rev-vdW-DF2 gives Al(iPr-amd)I2 adsorbed on Al/Cu-terminated θ-CuAl2(101) (iPr-amd: N,N'-diisopropylacetamidinate) (remark: some starts fell apart, so it may be short-lived) a longest C-N bond length within the adsorbate of 1.49 Å and a longest Al-I bond length within the adsorbate of 2.73 Å.